When AlBNAs in R3m (ε_biax = -1.5% in the (0001) plane) is calculated with GGA-PBEsol, the energy relative to the unstrained cell is 7.258 meV/atom and the mean in-plane stress, positive in tension is -6.293 GPa.
When YIn2GaO6 in R3 (+1% uniaxial strain along [1-100]) is calculated with GGA-PBE, the energy relative to the unstrained cell is 0.639 meV/atom and the uniaxial stress, positive in tension is 1.601 GPa.
We ran PET-OMAD-S (machine-learned potential) on GeSiO4 in Cmmm (+0.5% biaxial strain in the (100) plane) and found that its energy relative to the unstrained cell is 0.917 meV/atom and its mean in-plane stress, positive in tension is 3.309 GPa.
We ran GGA-PBE on Na2LiCo3O6 in C2/m (+3% (001) biaxial strain, out-of-plane dimension fixed) and found that its energy relative to the unstrained cell is 15.55 meV/atom and its mean in-plane stress, positive in tension is 8.746 GPa.
We ran MACE-MPA-0 (machine-learned potential) on TaNb2CN2 in Immm (ε_biax = +3% in the (001) plane) and found that its energy relative to the unstrained cell is 21.52 meV/atom and its mean in-plane stress, positive in tension is 10.32 GPa.
We ran SevenNet-0 (machine-learned potential) on WReO6 in P4/mmm (ε_biax = -3.6% in the (001) plane) and found that its energy relative to the unstrained cell is 83.24 meV/atom and its mean in-plane stress, positive in tension is -29.29 GPa.
When indium(III) nitride (ε_biax = -2.25% in the (0001) plane) is calculated with PET-OMat-S+D3(BJ) (machine-learned potential), the energy relative to the unstrained cell is 12.35 meV/atom and the mean in-plane stress, positive in tension is -5.751 GPa.
We ran r²SCAN+D3(BJ) on In2CS in P3m1 (-1% biaxial strain in the (0001) plane) and found that its energy relative to the unstrained cell is 2.593 meV/atom and its mean in-plane stress, positive in tension is -2.011 GPa.